With MACE-MPA-0 (machine-learned potential), we obtain for tetragonal TiPd2Mg in P4/mmm an elastic constant C44 of 52.76 GPa, a Poisson's ratio (Hill average) of 0.356, a longitudinal speed of sound in a polycrystal of 4.071 km/s, a transverse speed of sound in a polycrystal of 1.926 km/s and an elastic Debye temperature of 254.6 K. Experiment gives MgO (Fm-3m) a Debye temperature of 946 K (limit as T approaches 0 K). Experiment gives MgO (rock salt, Fm-3m) a Poisson's ratio of 0.185 (300 K, Hill average of single-crystal constants, ultrasonic pulse), a longitudinal speed of sound of 9.708 km/s (298 K, Hill average from single-crystal constants, ultrasonic pulse) and a transverse speed of sound of 6.05 km/s (polycrystal). With PET-OMAD-S (machine-learned potential), we obtain for wurtzite MgO in P63mc an elastic constant C44 of 58.50 GPa, a Poisson's ratio (Hill average) of 0.339, a longitudinal speed of sound in a polycrystal of 7.778 km/s, a transverse speed of sound in a polycrystal of 3.840 km/s and an elastic Debye temperature of 562.1 K. Calculations on tetragonal ordered Sn0.125Si0.875 in P-4m2 with PET-OMat-S (machine-learned potential) yield an elastic constant C44 of 59.56 GPa, a Poisson's ratio (Hill average) of 0.236, a Vickers hardness (empirical estimate) of 7.460 GPa, a longitudinal speed of sound in a polycrystal of 6.938 km/s, a transverse speed of sound in a polycrystal of 4.080 km/s and an elastic Debye temperature of 480.1 K. Calculations on rhombohedral ordered GeS0.5Se0.5 in R-3m with GGA-PBEsol yield an elastic constant C44 of 73.31 GPa, a Poisson's ratio (Hill average) of 0.203, a longitudinal speed of sound in a polycrystal of 5.116 km/s, a transverse speed of sound in a polycrystal of 3.125 km/s and an elastic Debye temperature of 377.0 K.